Simulation summary

Crystal; Symmetry; System; Theory; Remark; r2SCAN dissociative adsorption energy of H2O (adjacent fragments) [eV]
N1 Ta2 Zr1; P4/nmm, #129; (001) surface; r2SCAN; on (001), O next to Zr, H to N; -1.01
La2 Ni4 Si3 Zn1; P-4m2, #115; (112) surface; r2SCAN; on (112), O next to La, H to La, Ni and Zn; -1.35
Er3As2Te; P-3m1; (10-12) surface; r2SCAN; on (10−12), next to Er; -1.42
Ir4 Ni5; I4/mmm, #139; (301) surface; r2SCAN; on (301), O next to Ir, H to Ir and Ni; -0.50
Mn1 Ru5 Sc6; Immm, #71; (011) surface; r2SCAN; on (011), O next to Sc, H to Ru and Sc; -2.72
HfZr5N6; C2/m; (131) surface; r2SCAN; on (131), O next to Zr, H to N; -1.00
B2 Fe1 V2; P4/mbm, #127; (201) surface; r2SCAN; on (201), O next to Fe and V, H to B and V; -2.23
Ga6 Mn5; C2/m, #12; (100) surface; r2SCAN; on (100), O next to Ga and Mn, H to Mn; -0.54
In1 Pd1 Zn1; Pnma, #62; (101) surface; r2SCAN; on (101), O next to In and Zn, H to Pd and Zn; -0.23
Pd1 Tl2; I4/mcm, #140; (110) surface; r2SCAN; on the first side of (110), O next to Tl, H to Pd; 0.29
Y3AsS2; Immm; (103) surface; r2SCAN; on (103), next to Y; -1.03
Ga4 Mn1; Im-3m, #229; (110) surface; r2SCAN; on (110), O next to Ga, H to Mn; -0.87